We ran r²SCAN+rVV10 on Ag3Ge4Te8 (C2/m, No. 12) and found that its Ag 4d partial density of states at the Fermi level per eV per Ag atom is 0.16, its Ge 4s partial density of states at the Fermi level per eV per Ge atom is 0.18, its Ge 4p partial density of states at the Fermi level per eV per Ge atom is 0.13, its Te 5s partial density of states at the Fermi level per eV per Te atom is 0.016 and its Te 5p partial density of states at the Fermi level per eV per Te atom is 0.59.
When Rb2MnCl6 (Fm-3m) is calculated with r²SCAN+U+rVV10, the ΔH_f is -1.7 eV atom⁻¹.
When ClCs6F3H2 (C2/m, No. 12) is calculated with r²SCAN+rVV10 shifted to the HSE06 gap, the direct absorption edge (α = 1 μm⁻¹) is 4.67 eV, the theoretical E_onset − E_g is 0.22 eV, the direct absorption edge (α = 10 μm⁻¹) is 4.86 eV, the α_direct at λ = 589 nm is 0.00 per μm and the photovoltaic efficiency limit of a 0.5 μm film from direct optical transitions is 0.0 %.
When BrMgSbSe2 (C2/m, No. 12) is calculated with HSE, the theoretical min. direct gap is 2.37 eV, the theoretical E_g (with SOC) is 2.16 eV and the theoretical lowest direct bandgap including spin-orbit interaction is 2.27 eV.
We ran HSE on F5FeY (C2/c, No. 15) and found that its max. abs. magnetic moment per Fe atom (within atomic spheres) is 3.45 μ_B.
We ran r²SCAN on the 119Sn Mössbauer resonance in BaPd2Sn (Pmmn, No. 59) and found that its Sn isomer shift relative to CaSnO3 or SnO2 is 1.66 mm/s, its tin quadrupole splitting Δ is -0.69 mm/s, its EFG V_zz (Sn) is 7.77 ×10²¹ V/m² and its Sn-site field-gradient asymmetry parameter is 0.67.
We ran r²SCAN on Li3LuS3 (R-3, No. 148) and found that its electron band mass is 1.30 m_e.
When Se4V3 (C2/m, No. 12) is calculated with r²SCAN, the ω_p is 0.66 eV, the v_F,rms is 1.90 ×10⁵ m/s, the ρ_0λ product is 234 ×10⁻¹⁶ Ω m², the lowest Drude plasma frequency is 0.36 eV, the largest principal plasma frequency is 0.97 eV and the ρλ product along the best axis is 114 ×10⁻¹⁶ Ω m².
When α-CsCl (Pm-3m) is calculated with r²SCAN+rVV10, the Cs 5p PDOS per atom integrated over occupied states is 6.0, the DOS-weighted average of E − E_VBM over occupied Cs 5p states is -6.20 eV, the Cl 3p PDOS per atom integrated over occupied states is 5.8 and the DOS-weighted average of E − E_VBM over occupied Cl 3p states is -0.48 eV.
When Cd2OSe (Cmc21, No. 36) is calculated with r²SCAN, the EFG V_zz (O) is -1.36 ×10²¹ V/m², the O-site field-gradient asymmetry parameter is 0.31, the absolute value of the nuclear quadrupole coupling constant of oxygen is 0.843 MHz, the highest zero-field quadrupole resonance frequency of the O nuclei is 0.248 MHz, the EFG V_zz (Se) is 8.02 ×10²¹ V/m² and the Se-site field-gradient asymmetry parameter is 0.72.
When MoNa2O8PY (Ibca, No. 73) is calculated with r²SCAN, the slope of E_g versus pressure is 7.9 meV/GPa, the theoretical band gap volume deformation potential is -0.50 eV, the theoretical hydrostatic deformation potential of the lowest direct gap (dE/d ln V) is -0.50 eV and the bulk modulus −V(∂P/∂V) is 63.4 GPa.
We ran r²SCAN on Ga4Y3Zn4 (Immm, No. 71) and found that its reflectance trough wavelength is 720 nm and its R_min at the reflectivity dip is 53 %.
When Al2GaV (I-4m2, No. 119) is calculated with r²SCAN, the ω_p is 1.07 eV, the v_F,rms is 1.88 ×10⁵ m/s, the ρ_0λ product is 92.2 ×10⁻¹⁶ Ω m², the lowest Drude plasma frequency is 0.83 eV, the largest principal plasma frequency is 1.43 eV and the ρλ product along the best axis is 51.0 ×10⁻¹⁶ Ω m².
When Na3Sr2NpO6 (C2/m) is calculated with r²SCAN, the Np magnetic moment is 1.83 μ_B.
When AcOPTc (P4/nmm, No. 129) is calculated with r²SCAN, the Tc magnetic moment is 0.26 μ_B.
We ran r²SCAN on AlFeNiTa (F-43m, No. 216) and found that its Fe spin moment magnitude (with SOC) is 1.39 μ_B, its Ni spin moment magnitude (with SOC) is 0.68 μ_B and its total m_s (with SOC) is 1.99 μB per formula unit.
We ran r²SCAN on BaCu2F8 (C2, No. 5) and found that its distance between the nearest copper and fluorine atoms is 1.75 Å and its distance between the nearest barium and fluorine atoms is 2.61 Å.
We ran r²SCAN on Na2O6PtSe2 (C2/m, No. 12) and found that its electron effective mass along b is 0.69 m_e, its conduction-band effective mass at 4° from the normal to the (001) plane is 2.1 m_e and its electron effective mass in a direction tilted 4 degrees from the a axis is 3.8 m_e.
When TiNiAs (P-62m) is calculated with r²SCAN, the resistivity–mean free path product along the worst axis is 236 ×10⁻¹⁶ Ω m².
When Ag2F8Mg3 (C2/m, No. 12) is calculated with r²SCAN, the elastic stiffness constant C11 is 87.5 GPa, the elastic stiffness constant C12 is 41.5 GPa, the elastic stiffness constant C13 is 54.3 GPa, the elastic stiffness constant C22 is 106 GPa, the elastic stiffness constant C23 is 49.5 GPa and the elastic stiffness constant C33 is 101 GPa.
We ran r²SCAN on CaP2Rh3 (C2/m, No. 12) and found that its ⟨V_Bader⟩(Ca) is 12.1 Å³, its ⟨V_Bader⟩(Rh) is 16.5 Å³ and its ⟨V_Bader⟩(P) is 15.4 Å³.
We ran r²SCAN+rVV10 on Ba2Ga2InSb4 (C2/m, No. 12) and found that its g(E_F) is 0.19 per eV per atom.
When tricalcium diarsenide (Ca3As2) (P-3m1, No. 164) is calculated with r²SCAN+rVV10 shifted to the HSE06 gap, the theoretical E_onset − E_g is 0.56 eV, the direct absorption edge (α = 10 μm⁻¹) is 2.56 eV, the α_direct at λ = 589 nm is 0.20 per μm and the photovoltaic efficiency limit of a 0.5 μm film from direct optical transitions is 13.3 %.
When CrCs2LiS4 (Fddd, No. 70) is calculated with r²SCAN+rVV10, the Cr magnetic moment is 1.09 μ_B and the S magnetic moment is -0.04 μ_B.